monoclinic ordered Al0.5Ga0.5PSe4 [C2] was studied in r2SCAN, where its theoretical E_g^dir equals 1.809 eV.